Computed values

With r2SCAN on r2SCAN+rVV10 geometries, we obtain for a Hf atom (bonded to 4 N, and to 2 O of the surface) of intact adsorbed Hf(NMe2)4 on hydroxylated monoclinic HfO2(001) surface (7.6 bridging OH/nm²) (areal coverage of 0.95 per square nanometer) (remark: at best metastable, as a reacted form is lower) a ground-state Bader charge of Hf of 2.47 e, a final-state Bader charge of Hf, including the core-hole charge of 2.48 e and a Bader electrons gained by the adsorbate upon core-hole creation (overestimates the charge transfer) of 0.25.